First-principles data

DFT-r2SCAN run on PdPtCu2 (R3m) finished: nearest neighbours (Pd–Cu) = 2.62 Å, nearest neighbours (Pt–Cu) = 2.65 Å
r²SCAN+rVV10 run on C30H22Co2N4O10 (P-1) finished: nearest neighbours (H–O) = 0.97 Å, nearest neighbours (H–C) = 1.08 Å, nearest neighbours (C–O) = 1.24 Å, nearest neighbours (N–C) = 1.33 Å, nearest neighbours (C–C) = 1.38 Å, nearest neighbours (N–Co) = 2.03 Å
DFT-r2SCAN run on Pd2Au3 (P4/mmm) finished: nearest neighbours (Pd–Au) = 2.77 Å, nearest neighbours (Au–Au) = 2.83 Å
DFT-r2SCAN run on LaAu6Al (P4/mmm) finished: nearest neighbours (Au–Al) = 2.59 Å, nearest neighbours (Au–Au) = 2.67 Å, nearest neighbours (La–Au) = 3.21 Å
DFT-r2SCAN run on Y2Fe2Al (P4/mbm) finished: nearest neighbours (Fe–Fe) = 2.30 Å, nearest neighbours (Fe–Al) = 2.79 Å, nearest neighbours (Y–Fe) = 2.89 Å
r²SCAN+U run on CsV2O5 (P2_1/c) finished: nearest neighbours (V–O) = 1.61 Å, nearest neighbours (Cs–O) = 3.10 Å
DFT-r2SCAN run on La2Ni3GaGe4 (P-4m2) finished: nearest neighbours (Ni–Ge) = 2.40 Å, nearest neighbours (Ga–Ge) = 2.54 Å, nearest neighbours (La–Ge) = 3.19 Å
DFT-r2SCAN run on AlIrF6 (R-3) finished: nearest neighbours (Al–F) = 1.81 Å, nearest neighbours (Ir–F) = 2.01 Å
DFT-r2SCAN run on ScV2Pd9 (P4/mmm) finished: nearest neighbours (V–Pd) = 2.71 Å, nearest neighbours (Pd–Pd) = 2.74 Å, nearest neighbours (Sc–Pd) = 2.76 Å
r²SCAN+U run on Ba2CaCuNi2F14 (C2/c) finished: nearest neighbours (Ni–F) = 1.79 Å, nearest neighbours (Cu–F) = 1.89 Å, nearest neighbours (Ca–F) = 2.26 Å, nearest neighbours (Ba–F) = 2.69 Å
r²SCAN+U run on Rb2NiPu3O12 (P-1) finished: nearest neighbours (Pu–O) = 1.84 Å, nearest neighbours (Ni–O) = 2.00 Å, nearest neighbours (Rb–O) = 3.19 Å
r²SCAN+U run on CsNa2CrO4 (I-42m) finished: nearest neighbours (Cr–O) = 1.71 Å, nearest neighbours (Na–O) = 2.37 Å, nearest neighbours (Cs–O) = 2.96 Å
DFT-r2SCAN run on BaSrAg2Zn2 (P-3m1) finished: nearest neighbours (Ag–Zn) = 2.69 Å, nearest neighbours (Sr–Ag) = 3.37 Å, nearest neighbours (Ba–Zn) = 3.57 Å
DFT-r2SCAN run on HfCuSn2 (P4/nmm) finished: nearest neighbours (Cu–Sn) = 2.62 Å, nearest neighbours (Sn–Sn) = 2.94 Å, nearest neighbours (Hf–Sn) = 3.01 Å
r²SCAN+U run on BaMnV2O8 (C2/m) finished: nearest neighbours (V–O) = 1.66 Å, nearest neighbours (Mn–O) = 1.86 Å, nearest neighbours (Ba–O) = 2.74 Å
DFT-r2SCAN run on Sr2CuNpO6 (C2/m) finished: nearest neighbours (Cu–O) = 1.96 Å, nearest neighbours (Np–O) = 1.98 Å, nearest neighbours (Sr–O) = 2.48 Å